formula & case & functional & remark & energy of the atom in the outermost layer relative to the ninth layer [eV] & E(layer 2) − E(layer 9) [eV] & energy of the atom in the third layer between the dimer rows relative to the ninth layer [eV] & E$_{seg}$, 9th → 3rd layer, under a dimer row (negative if favorable) [eV] & segregation energy from the ninth to the fourth atomic layer (between the dimer rows), negative if favourable [eV] & segregation energy from the ninth to the fourth atomic layer (under a dimer row), negative if favourable [eV] \\
\hline
clean Ge(001)-2x1 with its in-plane lattice constant changed by −3.0% & neutral As atom on Ge's site, periodic surface cell, 1.20 nm² & r2SCAN+rVV10 & this method missed its lab check & -1.40 & -0.55 & -0.22 & -0.53 & -0.24 & -0.45 \\
clean Ge(001) 2×1 & neutral Si atom on Ge's site, periodic surface cell, 1.28 nm² & RPBE//r2SCAN+rVV10 & r2SCAN+rVV10 missed its lab check & 0.26 & 0.06 & 0.04 & -0.02 & 0.04 & -0.03 \\
H-covered Si(001)-2×1, strained by +3.0% in its plane & neutral As atom on Si's site, 2.51 nm² cell & rev-vdW-DF2//r2SCAN+rVV10 & r2SCAN+rVV10 missed its lab check & 0.24 & -0.06 & 0.10 & -0.10 & 0.06 & -0.03 \\
clean Si(001)-2×1, strained by −1.5% in its plane & neutral Sb atom on Si's site, 2.29 nm² cell & RPBE//r2SCAN+rVV10 & r2SCAN+rVV10 missed its lab check; may include the trapping of the dopant's carrier & -1.70 & -0.46 & -0.33 & -0.16 & -0.31 & -0.18 \\